Computed values

crystal; symmetry; system; method; remark; result; expt.
Ta5VN6; P-6, No. 174; +1% axial strain in the [1-100] direction; PET-MAD-S 1.6 (machine-learned potential); -; volume 11.2 Å³/atom; -
ordered Si0.5Ge2.5Sb4; Pm, No. 6; -; r2SCAN; doubtful: it includes the strain energy of another functional's geometry; formation energy 0.34 eV/atom; -
HfZrTiN3; P3m1, No. 156; -; MACE-MPA-0 (machine-learned potential); -; bulk modulus 260 GPa; -
GePb7; P-43m, No. 215; -; PET-OMat-S (machine-learned potential); -; volume 40.7 Å³/atom; -
Si6Ge5Sn; P3m1, No. 156; -2% axial strain in the [0001] direction; PBEsol; -; "lattice constant a 3.987 Å; lattice constant c 19.16 Å; density 4.093 g/cm³; mean distance to the nearest neighbour 2.394 Å; shortest distance from Ge to its first shell of neighbours 2.378 Å; longest distance from Ge to its first shell of neighbours 2.530 Å"; -
GeSb2SeTe3; -; sheet, +2% uniaxial strain along a shortest lattice vector; PBE0@PBE; doubtful; ionization energy 6.41 eV; -
AuPZr2O6; P4/mmm, No. 123; -; PBEsol; -; "density 6.469 g/cm³; mean distance to the nearest neighbour 2.168 Å; lattice constant a 3.957 Å; lattice constant c 8.303 Å; mean distance from the P site to its 12 nearest neighbours 2.608 Å"; -
Si5CGe4; I-4m2; -; vdW-DF-C09; -; density of states within about 0.2 eV of the Fermi level 0.068 states/eV per atom; -
ordered In0.5Ga0.5N; R3m, No. 160; +2.25% biaxial strain parallel to (0001); PBEsol; -; strain normal to the (0001) plane -1.202 %; -
pyrite-type SnO2; Pa-3; -; PET-OMat-S+D3(BJ) (machine-learned potential); -; elastic Debye temperature 551.0 K; SnO2 (P42/mnm): Debye temperature = 570 K
YCr5Fe7; Imm2, No. 44; +2% biaxial strain parallel to (001); PET-OMat-S (machine-learned potential); -; "energy relative to the unstrained cell 8.170 meV/atom; mean in-plane stress, positive in tension 5.149 GPa"; -
rock-salt SrTe; Fm-3m; +3% biaxial strain in the (001) plane, other dimensions held; PBEsol; -; "lowest optical phonon at the zone centre (negative if imaginary) 95.33 cm⁻¹; mean electronic relative permittivity 6.028"; -